Computed values

We ran r2SCAN on Zn3CuCa2 (R-3m) and found that its bulk resistivity at room temperature is 16.5 uOhm cm.
We ran SCAN on NbHf3C4 (P4/mmm) and found that its average DOS within approximately ±0.2 eV of the Fermi level is 0.202 states/eV per atom.
We ran GFN1-xTB (tight binding) on In5As4Sb (R3m) (remark: without LO-TO splitting) and found that its highest Γ-point phonon frequency is 232 cm-1.
When Pb4SSe2Te (R3m) is calculated with PBEsol (remark: doubtful), the mean electronic dielectric constant ε∞ is 8.437 and the directionally averaged long-wavelength refractive index is 2.905.
We ran r2SCAN on SnAlIr4Sr4Si2 (I4mm) and found that its calculated density is 7.646 g/cm^3, its average distance from each atom to its closest neighbor is 2.698 Å, its a-axis lattice constant is 6.053 Å, its lattice parameter c is 15.67 Å, its mean interatomic distance between aluminum and its 4 nearest neighbouring atoms is 2.491 Å and its mean interatomic distance between tin and its 4 nearest neighbouring atoms is 2.674 Å.
When Sr2Ag2Al (Immm) is calculated with PBEsol, the enthalpy of formation is -0.28 eV atom⁻¹.
We ran SOGGA on NbTiP2 (P-3m1) and found that its average DOS within approximately ±0.2 eV of the Fermi level is 0.678 states/eV per atom and its mean Fermi speed is 3.232 10⁵ m/s.
When RbCsHCl (R3m) is calculated with PET-OMat-S (machine-learned potential), the enthalpy of formation is -1.13 eV atom⁻¹.